Simulation summary

Within DFT (r2SCAN), Zn3Ta2O8 [C2/c] is found to have an electronic permittivity by r2SCAN of 4.17.
ScIn3S6 [R3] was studied in DFT (r2SCAN), where its electronic permittivity by r2SCAN equals 7.75.
Within DFT (r2SCAN), Ba2PbB6O12 [R-3] is found to have an electronic permittivity by r2SCAN of 2.94.
Within DFT (r2SCAN), Cs2Mg2Te3 [C2/m] is found to have an electronic permittivity by r2SCAN of 4.35.
Within DFT (r2SCAN), CsLi2PSe4 [I-42m] is found to have an electronic permittivity by r2SCAN of 4.44.
Ag3Sc(PO4)2 [C2/m] was studied in DFT (r2SCAN), where its electronic permittivity by r2SCAN equals 3.75.
MgCdSe2 [I-42d] was studied in DFT (r2SCAN), where its electronic permittivity by r2SCAN equals 5.15.
Mg2Si2As3P [C2] was studied in DFT (r2SCAN), where its electronic permittivity by r2SCAN equals 8.46.
K2TiSi3O9 [R3] was studied in DFT (r2SCAN), where its electronic permittivity by r2SCAN equals 2.81.
BaLa2O4 [Pnma] was studied in DFT (r2SCAN), where its electronic permittivity by r2SCAN equals 4.22.
Within DFT (r2SCAN), monoclinic InGaO3 [C2/m] is found to have an electronic permittivity by r2SCAN of 3.87.
Within DFT (r2SCAN), Cu2BeSnSe4 [I-4] is found to have an electronic permittivity by r2SCAN of 11.04.
Within DFT (r2SCAN), Ag2CdSiS4 [Pc] is found to have an electronic permittivity by r2SCAN of 5.77.
Within DFT (r2SCAN), AgZn2InTe4 [I-4] is found to have an electronic permittivity by r2SCAN of 8.72.
Within DFT (r2SCAN), ordered AgIn0.5Ga0.5S2 [I-4] is found to have an electronic permittivity by r2SCAN of 6.40.
Within DFT (r2SCAN), YScO3 [Ibca] is found to have an electronic permittivity by r2SCAN of 4.02.